First-principles data

Task: estimate the B3LYP-D4/C-PCM result for Mo-O acid hydrolysis TS with H3O⁺ in water, MoO2(OH)-OMoO2OH cluster model of MoO3 (2 further explicit waters, etchant at 1 mol/L, hydrolysis; at this point: Mo-O breaks and H transfer).
Answer: Mo–O distance to the leaving group 2.228 Å and abs(ν_imag) 604 cm-1